| compound | space group | functional | remark | result |
|---|---|---|---|---|
| Ni3Ga2Al2 | R-3m | DFT-r2SCAN | metallic, and in good metals electrons carry most of the heat | Pugh ratio (K/G) 2.27; P-wave velocity VP 5.89 km s⁻¹; shear wave velocity 3.10 km s⁻¹; Debye velocity 3.47 km s⁻¹; Debye temperature θD 440 K; minimum lattice thermal conductivity κ_min 1.2 W/mK |
| ordered HfTa0.5Nb2.5 | I4/mmm, #139 | DFT-r2SCAN | - | computed energy gap including spin-orbit interaction 0.00 eV |
| LiMoSiO4 | Cmcm, #63 | r2SCAN+U | - | cell volume per atom 10.5 Å³ per atom |
| CsNa2SbS4 | I-42m, #121 | r2SCAN+rVV10 | - | electron effective mass m* 1.10 m_e |
| lithium chromium vanadium selenide (Li3CrV2Se6) | C2/m, #12 | DFT-r2SCAN | - | number of electrons in occupied 3d states per Cr atom 4.7; normalized first moment of the occupied Cr 3d projected density of states about EF -2.34 eV; number of electrons in occupied 3d states per V atom 3.7; normalized first moment of the occupied V 3d projected density of states about EF -1.62 eV; number of electrons in occupied 4p states per Se atom 4.8; normalized first moment of the occupied Se 4p projected density of states about EF -2.98 eV |
| PtHg4 intermetallic | Im-3m, #229 | DFT-r2SCAN | - | shortest Pt–Hg bond length 2.72 angstrom |
| rubidium potassium technetium fluoride (RbKTcF6) | P-31c, #163 | DFT-r2SCAN | - | number of electrons in occupied 4p states per Rb atom 6.0; centroid of the occupied Rb 4p PDOS (E_VBM = 0) -9.10 eV; number of electrons in occupied 3p states per K atom 6.0; centroid of the occupied K 3p PDOS (E_VBM = 0) -12.13 eV; number of electrons in occupied 4d states per Tc atom 4.5; centroid of the occupied Tc 4d PDOS (E_VBM = 0) -3.26 eV |
| PTeSe3 | P21/c, #14 | DFT-HSE06 | - | computed min. direct gap 1.60 eV; computed energy gap including spin-orbit interaction 1.47 eV; computed direct band gap with SOC 1.61 eV |